First-principles data

## gas-phase reaction [InMe2Br]2 → 2 InMe2Br
a collision-limit estimate on ωB97M(2)//PBE0-D3(BJ) results
remark: not checked against measurements
upper limit of log10 k∞ (k∞ in s⁻¹) at 200 °C: 5.1
upper limit of log10 k∞ (k∞ in s⁻¹) at 300 °C: 7.6
upper limit of log10 k∞ (k∞ in s⁻¹) at 400 °C: 9.3

## TaSn$_2$ in Fddd, r²SCAN geometry, a < b < c setting
r2SCAN+SOC results
specific Sharvin conductance, (001) plane: 0.314 ×10¹⁵ S/m²
specific Sharvin conductance, (100) plane: 0.371 ×10¹⁵ S/m²
specific Sharvin conductance, (010) plane: 0.406 ×10¹⁵ S/m²
specific Sharvin conductance, (110) plane: 0.387 ×10¹⁵ S/m²
specific Sharvin conductance, (101) plane: 0.365 ×10¹⁵ S/m²
specific Sharvin conductance, (011) plane: 0.402 ×10¹⁵ S/m²

## formation of H⁺ and (CH$_3$)$_2$CN by cleavage of the rearranged molecular ion NiPr⁺ in the gas phase, parent molecule: isopropylnitrene
ωB97M-V//ωB97X-D3(BJ) results
remark: not checked against measurements
ΔE$_{diss}$(0 K): 8.21 eV

## Ir(CH$_2$CHCH$_2$)(CH$_2$CHCH)* → Ir(CH$_2$CHCH$_2$)* + CH$_2$CHCH* on Ir(111)
r2SCAN+rVV10//rev-vdW-DF2 results
remark: the same calculation in rev-vdW-DF2 missed its lab check
activation barrier relative to the adsorbed reactant: 0.56 eV